DFT results

At the PBE0-D3(BJ) on r2SCAN+rVV10 geometries level, glassy Ga2O3 (over an ensemble of 5 cells of 105 atoms) (remark: a learned potential made the glass) shows a calculated Eg at Γ (median, tail states counted) of 4.38 eV.
At the r2SCAN on r2SCAN+rVV10 geometries level, a-SiOₓ (x = 1.75, Si40O70 model) (over an ensemble of 5 cells of 110 atoms) (remark: the glass is a bond-switching model) shows a calculated Eg at Γ (median, tail states counted) of 4.71 eV.